{"formula": "Nb2As", "sg": "I4/mmm", "xc": "rev-vdW-DF2", "density of states within about 0.2 eV of the Fermi level [states/eV per atom]": 0.722}